First-principles data

1. Sr2Sn2ZnCdSb4 in Cm: PET-OMat-S (machine-learned potential) volume 30.8 Å³/atom
2. Mg2GeSe4 in Fd-3m: PET-MAD-S 1.6 (machine-learned potential) volume 23.0 Å³/atom